First-principles data

RPBE//rev-vdW-DF2 predicts that the reaction Mo((CH3)3CN)2(N(CH3)2)2* → Mo((CH3)3CN)2(CH3NCH2)(N(CH3)2)* + H* on Mo/Si-terminated tetragonal MoSi2(110) has a saddle-point energy with respect to the gaseous reactant of 0.97 eV.
DFT-r2SCAN gives Ti substituting for Ni at the coincidence interface of Si-terminated NiSi2(111) with O-terminated α-quartz SiO2(0001) (minimum-energy site, areal solute density 1/0.88 nm⁻², commensurate 7:4 surface cells, θ = 19.1°, ε(SiO2) = 2.4%, 2.4%) (remark: an idealized interface, with no sites tried inside the SiO2; the partner has distorted; the two sides sheared, so it depends on the coverage) a nearest O neighbour distance from the Ti solute of 2.37 Å, a nearest Si neighbour distance from the Ti solute of 2.45 Å, a nearest Ni neighbour distance from the Ti solute of 2.70 Å, a net Bader charge of the Ti solute of 1.37 e and a Ti solute Voronoi volume of 13.7 Å³.
optB88-vdW on rev-vdW-DF2 geometries gives an ordered monolayer of the sulfonic acid C12H26O3S (R-SO3H → RSO3* + H*, R = dodecyl, H* on a surface anion) on bare rutile GeO2(110) (4.2 molecules per nm², 3 per cell) (remark: not checked against measurements; sensitive to the slab's thickness; not every molecule is bonded to the surface) a per-molecule reaction energy ΔE_r (from the uncoated surface and gaseous reactant, ΔE_r < 0 favorable) of -3.18 eV.
LAK on r2SCAN geometries predicts that an O atom (bonded to 2 Ga and 1 Zn at 1.84 to 1.95 Å) in amorphous multicomponent oxide with In, Ga and Zn cations in a mole ratio of 1:1:4 (melt-quench model no. 5, without defects) (remark: such values missed their lab check; a learned potential made the glass; the sign means little, as η is near 1) has a C_Q(¹⁷O) of 4.97 MHz.
harmonic transition-state theory on RPBE//rev-vdW-DF2 predicts that Si2H6* → SiH3SiH2* + H* on Si-terminated PtSi(011) (b < a < c) with 5.1 F nm⁻² preadsorbed (slab area 1.58 × 10⁻¹⁴ cm² per cell) (remark: it may split as it lands; the reactant is unbound in this method, so this means little) has a log10 of the forward rate constant in s⁻¹ at 200 °C of 7.4, a log10 of the forward rate constant in s⁻¹ at 300 °C of 8.2 and a log10 of the forward rate constant in s⁻¹ at 400 °C of 8.8.
r2SCAN on r2SCAN+rVV10 geometries predicts that an O atom (bonded to C and Si, and to Cu of the surface; one of 2 alike) of intact adsorbed Si(OMe)4 on pristine Cu(111) (adsorbed at a surface density of 1.14 × 10¹⁴ per cm²) has a Bader atomic charge q(O) in the electronic ground state of -1.38 e, a Bader atomic charge q(O) in the core-hole final state, hole charge counted of -0.82 e and an adsorbate Bader electron gain in the core-hole state (overstates charge transfer) of 0.34.
DFT-r2SCAN predicts that W segregant at the Ta-terminated Cu(111)/WC-type TaN(0001) coincidence interface (areal solute density 1/0.66 nm⁻², commensurate 4:3 surface cells, θ = 30°, ε(TaN) = -0.6%, -0.6%) (remark: not checked against measurements; an idealized interface, with no sites tried inside the TaN; the host has moments that may be an artifact; the conductor would break within itself first) has a surface segregation energy E_seg^surf relative to substitution in bulk Cu, solute on the Cu fracture surface (negative if bound) of 0.02 eV.
rev-vdW-DF2 predicts that the band of the Si-O stretch of OH bonded to Hf and Si (one mode per cell) at the reacting site after the step O-HfBr3* + H → O-HfBr2* + HBr (earlier: HfBr4 binds at O-H and loses Br as HBr) on α-cristobalite SiO2(101) with 4.9 single silanols per nm² (1.6 nm² cell) (remark: such values missed their lab check in r2SCAN+rVV10; the product may have lower forms; less sure, as it couples to atoms that were held) has a harmonic frequency of 776 1/cm.
optB88-vdW//rev-vdW-DF2 predicts that AlI3/Al3Sc(111) (Al/Sc termination, acac precoverage 2.5 × 10¹⁴ cm⁻²) (2.03 nm² cell, acac: acetylacetonate) (remark: the same calculation in rev-vdW-DF2 missed its lab check on clean surfaces; the layer rearranges into a higher form than its reference, and a lower one may exist; an adsorbed state may be short-lived; the clean surface's cell may differ in width) has a shift in adsorption energy vs. the clean surface (positive if weaker) of 0.90 eV.
DFT-PBEsol predicts that the band of the bend of SiH bonded to three Ge (one mode per cell) on Si0.5Ge0.5(100)-(2×1) at 1 ML H coverage (one H on each dimer atom) (computational cell 1.2 nm² in area) (remark: not checked against measurements; one random arrangement of the alloy) has an I_IR per cell (E ⊥ surface) of 0.1 km/mol.
HSE06 on r2SCAN+rVV10 geometries predicts that monoclinic HfO2, space group P21/c, doped with scandium (6.25% of cation sites) and containing 1.56% compensating oxygen vacancies (in-plane lattice fixed to the polar phase's (111) plane at +2% biaxial strain, most stable orientation of this phase, one Hf30Sc2O63 special quasirandom structure) (remark: not checked against measurements) has a calculated energy gap (counting any defect levels) of 5.2 eV.
r2SCAN+rVV10//rev-vdW-DF2 predicts that CH2CH2I adsorbed on the Ru(0001) surface precovered with 2.9 × 10^14 PF3/cm² (slab area 1.02 × 10⁻¹⁴ cm² per cell) (remark: the same calculation in rev-vdW-DF2 missed its lab check on clean surfaces; an adsorbed state may be short-lived) has a formation energy taking CH4(g), HI(g) and H2(g) as reference states of 0.11 eV.